DFT results

formula & symmetry & case & method & remark & result \\
\hline
Ti6NbN7 & R-3m & -2.25% uniaxial strain along [0001], other dimensions held & DFT-r2SCAN & - & mean density of states in a window of roughly ±0.4 eV centred on E$_F$ 0.406 states/eV per atom \\
V2Se5 & Pmmn & - & DFT-PBEsol & - & mean density of states in a window of roughly ±0.4 eV centred on E$_F$ 0.708 states/eV per atom; spin polarization near the Fermi level 6.90 %; highest spin magnetic moment among all atomic sites 0.640 Bohr magnetons; E − E(I4/mmm) -123.5 meV/atom \\
HfZrTi2Si2Ge2 & Pm & -3% biaxial strain in the (100) plane & DFT-PBEsol & - & mean density of states in a window of roughly ±0.4 eV centred on E$_F$ 0.393 states/eV per atom \\
ordered Ba$_2$MgInSi$_{1.5}$Ge$_{0.5}$ & Fmm2 & +1% uniaxial strain along [001] & DFT-r2SCAN & - & mean density of states in a window of roughly ±0.4 eV centred on E$_F$ 0.421 states/eV per atom; ΔE vs. the undeformed cell 0.817 meV/atom; stress along the uniaxial loading direction (positive for tension) 0.845 GPa \\
Si11C & Pm & - & DFT-PBEsol & - & mean density of states in a window of roughly ±0.4 eV centred on E$_F$ 0.072 states/eV per atom \\
MoNbO$_4$ & C2/m & +1.2% biaxial strain in the (010) plane & DFT-r2SCAN & - & mean density of states in a window of roughly ±0.4 eV centred on E$_F$ 0.302 states/eV per atom; ΔE vs. the undeformed cell 3.591 meV/atom; avg. in-plane stress (+ = tension) 3.957 GPa \\
ReW$_3$S$_8$ & P$\bar{6}$m2 & at 0.5 GPa & PBE+D3(BJ) & - & mean density of states in a window of roughly ±0.4 eV centred on E$_F$ 0.244 states/eV per atom; spin polarization near the Fermi level 12.38 % \\
BiFe & Cmcm & - & rev-vdW-DF2 & not the ground state & mean density of states in a window of roughly ±0.4 eV centred on E$_F$ 1.223 states/eV per atom; highest spin magnetic moment among all atomic sites 2.130 Bohr magnetons \\
NbWMo2Se8 & Pmm2 & -1.6% biaxial strain in the (010) plane & optB88-vdW & doubtful & mean density of states in a window of roughly ±0.4 eV centred on E$_F$ 0.278 states/eV per atom \\
Ni$_2$CoRuSi$_8$ & R$\bar{3}$m & +3.6% biaxial strain in the (11-20) plane & DFT-PBE & - & mean density of states in a window of roughly ±0.4 eV centred on E$_F$ 0.308 states/eV per atom; ΔE vs. the undeformed cell 22.45 meV/atom; avg. in-plane stress (+ = tension) 6.872 GPa \\
Cu$_7$Ag$_2$NiPd$_2$ & Pmm2 & - & DFT (LDA) & - & mean density of states in a window of roughly ±0.4 eV centred on E$_F$ 0.431 states/eV per atom \\
Mn$_5$C$_2$ & C2/c & -1.5% biaxial strain in the (001) plane & DFT-PBEsol & - & mean density of states in a window of roughly ±0.4 eV centred on E$_F$ 1.115 states/eV per atom; ΔE vs. the undeformed cell 7.746 meV/atom; avg. in-plane stress (+ = tension) -8.597 GPa \\